CrRuFeGa (F-43m); TM; formation energy -0.12 eV/atom